MnCo2Ir2ZnGa2 (P4mm)
functional: r2SCAN
crystallographic density D_x: 12.44 g/cm³
mean nearest-neighbor separation: 2.516 Å
a: 4.168 Å
length of lattice vector c: 5.855 Å
average of the 14 shortest interatomic distances from the Mn site: 2.718 Å